First-principles data

Q: What does DFT (LDA) give for Tm-doped m-Hf₀.₅Zr₀.₅O₂ (P21/c), 12.5 cat% Tm, with 3.12% compensating O vacancies (no applied stress, one SQS realization with cell contents Hf₁₄Zr₁₄Tm₄O₆₂) (remark: not checked against measurements)?
A: The direction-averaged optical permittivity is 4.98.